First-principles data

Task: estimate the HSE result for a Ca_{i}⁰ center in tetragonal Ca2Mg5Y (space group I4/mmm, No. 139) (supercell size: 32 atoms).
Answer: D(E) averaged from about 0.4 eV below to about 0.4 eV above EF 0.547 states/eV per atom

Task: estimate the GGA-PBEsol result for a Ca_{W}⁰ center in orthorhombic CaW2B6 (space group Immm, No. 71) (supercell size: 27 atoms).
Answer: D(E) averaged from about 0.4 eV below to about 0.4 eV above EF 0.227 states/eV per atom